Computed values

Within DFT-PBEsol, Sr₂HfRuO₆ [I4/m, No. 87] is found to have a heat of formation of -2.65 eV per atom.
Ga2Al2Sb3As [Fmm2] was studied in DFT-PBE, where its average bond length from As to its 4 closest atoms equals 2.519 Å.
Within WC, Cl_Se (3-fold site) in Cu₃Co₃S₄Se₂ [P3m1, No. 156] (with 16.7% chlorine) is found to have an electronic DOS in a window of about ±0.4 eV centered on the Fermi energy of 0.774 states/eV per atom, a spin polarization near the Fermi level of -4.70 % and a maximum local spin moment of 0.707 Bohr magnetons.
L12 TiNi3 [Pm-3m] was studied in r2SCAN+rVV10, where its electronic DOS in a window of about ±0.2 eV centered on the Fermi energy equals 0.388 states/eV per atom and its mean magnitude of the group velocity on the Fermi surface equals 2.160 10⁵ m/s.